{"formula": "ZnSiPAs", "sg": "R3m", "case": "neutral V_Zn center, supercell size: 28 atoms, reference: pure elements", "xc": "DFT (LDA)", "energy of formation [eV]": 2.35}